Calculated properties

Calculations on a neutral Sc-on-Ni antisite (site 2 of 2) in ScNi2Zn10 (P-1) (26-atom cell) with GGA-PBEsol yield a density of states within about 0.4 eV of the Fermi level of 0.404 states/eV per atom. Calculations on Au_Pt in TiCoPtAl intermetallic (R3m) (1/8 substitution) with GGA-PBEsol (remark: doubtful) yield a net spin moment of the cell of 0.026 μB and a largest spin moment on one atom of 1.196 μB. With PET-OMat-S (machine-learned potential), we obtain for Mn2AlGaGe2 (manganese aluminum gallium germanide) (Imma) a transverse speed of sound in a polycrystal of 2.903 km/s and an elastic Debye temperature of 391.0 K. Calculations on In4AlP3Sb2 (Imm2) with HSE yield a volume of 28.0 Å³ per atom. With TASK, we obtain for a 2D sheet of AsP5 (remark: doubtful) an ionization potential of 5.27 eV. Calculations on Sc5SbTe4 (I4/m) with r²SCAN yield a density of states within about 0.2 eV of the Fermi level of 0.679 states/eV per atom. Calculations on neutral v_Zn in YSc2Zn intermetallic (P4/mmm) (32-atom host supercell) with HSE yield a density of states within about 0.4 eV of the Fermi level of 0.923 states/eV per atom. Calculations on Sb_Sn in RbSn2Cl5 (rubidium tin chloride) (Fmmm) (1/8 substitution) with GGA-PBEsol (remark: doubtful: two programs disagree under PBEsol) yield a net spin moment of the cell of 0.999 μB and a largest spin moment on one atom of 0.350 μB. With HSE, we obtain for neutral v_Ge (site 2 of 2) in ZrTiGe2O8 (P2) (24-atom host supercell) a computed widest gap near the Fermi level of 1.720 eV, a computed gap between filled and empty levels of 0.000 eV, a net spin moment of the cell of 4 μB and a largest spin moment on one atom of 0.689 μB. With MACE-MPA-0 (machine-learned potential), we obtain for the (11-20) surface of LiYbPb intermetallic (P-6m2) (7.3 Å thin film) a surface energy of 0.69 J/m². Calculations on the (1 0 1) surface of Cu2CoBr4 (copper cobalt bromide) (I-42m) (9.9 Å thin film) with r²SCAN yield a largest spin moment on one atom of 2.474 μB. Calculations on the (0 0 1) surface of Au2Ag intermetallic (I4/mmm) (6.1 Å thin film) with PBEsol+D3 yield a work function of 4.83 eV. With r2SCAN-L, we obtain for Ti2Ni2GeSi (Pmc21) a density of states within about 0.4 eV of the Fermi level of 0.536 states/eV per atom. Calculations on the (110) surface of RbAg3Te2 (C2/m) (4.3 Å film) with HSE yield an ionization potential of 4.82 eV. With GGA-PBEsol, we obtain for CaPd2GeSi (I4mm) a formation energy of -0.80 eV per atom. With r2SCAN+D3(BJ)+SOC, we obtain for Se_C in hexagonal WC (P-6m2) (1/18 substitution) a density of states within about 0.4 eV of the Fermi level of 0.117 states/eV per atom.